Computed values

Compound  System  Functional  Remark  ²⁷Al isotropic hyperfine coupling constant [MHz]  ²⁷Al dipolar hyperfine coupling b (A∥ = a_iso + 2b) [MHz]
alpha-Al2O3  H_i-O_i pair, charge 0, spin 1/2, about C1 symmetry, nucleus: Al with 6 O at 1.84 to 2.06 Å, 1.89 Å from the atom with the most spin  DD-PBE0 on HSE06 geometries  this charge is never the stable one; the isotropic part lacks core polarization  -13.5  0.81